r2SCAN+rVV10 predicts that Sr5IrSnN2 [P4/mmm, tetragonal] has a second-order elastic constant C11 of 101 GPa, a second-order elastic constant C12 of 20.9 GPa, a second-order elastic constant C13 of 20.7 GPa, a second-order elastic constant C33 of 150 GPa, a second-order elastic constant C44 of 17.9 GPa and a second-order elastic constant C66 of 34.9 GPa.
r2SCAN predicts that Y5Al [C2/m, monoclinic] has a second-order elastic constant C11 of 80.0 GPa, a second-order elastic constant C12 of 32.5 GPa, a second-order elastic constant C13 of 19.9 GPa, a second-order elastic constant C22 of 79.9 GPa, a second-order elastic constant C23 of 34.2 GPa and a second-order elastic constant C33 of 71.9 GPa.